Simulation summary

Formula, Symmetry, Method, Energy relative to the composition-weighted average of HfZrS4 and SnZrS4 in their P2/m forms [meV/atom]
monoclinic hafnium tin zirconium sulfide HfSnZr2S8, P2/m, rev-vdW-DF2, 16.72